First-principles data

1. orthorhombic Mo6TaZr (Amm2, No. 38): PBEsol VRH shear modulus G 95.88 GPa, Young's modulus E in the Hill approximation 253.9 GPa, polycrystalline Poisson's ratio ν (Hill average) 0.324, longitudinal wave velocity of the polycrystalline aggregate 5.806 km s⁻¹, vt (polycrystal) 2.963 km s⁻¹, elastic Debye temperature θD 391.3 K
2. monoclinic Sn2CuSb3 (Cc, No. 9): r2SCAN lattice parameter a 7.768 angstrom, unit-cell edge length b 13.43 angstrom, c-axis lattice parameter 7.757 angstrom, D_calc 5.809 g cm⁻³, nearest-neighbor distance averaged over all atoms 2.638 angstrom, cell angle beta (conventional cell) 109.7 degrees
3. orthorhombic Zn3MgSe3Te (Amm2, No. 38): PBEsol (remark: doubtful) mean high-frequency relative permittivity 7.125, static refractive index n(0) averaged over directions 2.669
4. monoclinic AgPd2Ba2 (C2/c, No. 15): r2SCAN lowest Γ-point phonon frequency excluding acoustic modes (imaginary reported as negative) 51.22 cm^-1